CaZn2Al2Se6 (P1) was studied in PET-OMAD-S (machine-learned potential), where its polycrystalline shear modulus in the Voigt-Reuss-Hill approximation equals 15.34 GPa, its isotropic Young's modulus in the Voigt–Reuss–Hill (VRH) scheme equals 40.02 GPa, its ν$_{H}$ equals 0.304, its polycrystalline longitudinal sound velocity equals 3.643 km s⁻¹, its transverse sound velocity v$_{t}$ of the polycrystalline aggregate equals 1.932 km s⁻¹ and its Debye temperature from elastic constants equals 217.9 K.

Pt4Rh6LiAu (I4/mmm) was studied in MACE-MPA-0 (machine-learned potential), where its lowest zone-center optical phonon frequency (negative if imaginary) equals 61.47 1/cm.